DFT results

[r²SCAN] iron mononitride (FeN) in Pmmn, orthorhombic: net magnetic moment μ = 0.00 μB per atom